Computed values

## CsSnI2Br (Pmmm)
r²SCAN results
hole mass (harmonic mean over directions): 0.311 m_e

## tetragonal AlNi₁₂Sb₃ (P4/mmm)
LDA results
density of states within about 0.4 eV of the Fermi level: 0.678 states/eV per atom

## hexagonal AlIrLu (P6̄2m), on the lattice of UIrAl
HSEsol results
calculated band gap: 0.00 eV

## BeCu2GeTe4 (I-4)
PET-OMAD-S+D3(BJ) (machine-learned potential) results
lowest optical phonon at the zone centre (negative if imaginary): 54.12 cm⁻¹

## t-Se
HSE06 results
calculated band gap: 1.03 eV
experimental value: band gap 1.8 eV (grey (trigonal))

## B2 ZrCu, +3% uniaxial strain along [111]
GGA-PBEsol results
density of states within about 0.2 eV of the Fermi level: 1.367 states/eV per atom
mean Fermi velocity: 3.005 10⁵ m/s
energy relative to the unstrained cell: 5.047 meV/atom
uniaxial stress, positive in tension: 3.301 GPa

## tetragonal Co₉B₂Ge₄ (I4̄2m), +3% uniaxial strain along [001]
GGA-PBEsol results
magnetic moment: 0.31 μB/atom

## tetragonal Sn₃Sb (I4̄2d)
r²SCAN results
density of states within about 0.2 eV of the Fermi level: 0.447 states/eV per atom

## hexagonal Pd₂Si
LDA results
remark: doubtful: it includes the strain energy of another functional's geometry
formation energy: -0.74 eV/atom
experimental value: formation enthalpy -240 kJ/mol (298 K)

## β-GaS, -1.5% uniaxial strain along [11-20]
r²SCAN0 results
calculated band gap: 3.40 eV
experimental value: unstrained GaS (P63/mmc): band gap 2.5 eV

## monoclinic PbZrBa₂O₆ (C2/m)
GGA-PBEsol results
volume: 15.0 Å³/atom

## tetragonal In₂Mg (I4/mmm), +4.5% uniaxial strain along [110], other dimensions held
GGA-PBEsol results
calculated band gap: 0.00 eV

## hexagonal InB₂ (P6/mmm)
LDA results
formation energy: 0.49 eV/atom

## Ti2TaMoRh2 (P4mm)
GGA-PBEsol results
bulk modulus: 184 GPa

## orthorhombic Ni₅RuWNb (Pmm2), -2% biaxial strain in the (001) plane
r²SCAN results
volume: 12.1 Å³/atom

## tetragonal VZrSb (I4/mmm)
r²SCAN results
formation energy: -0.54 eV/atom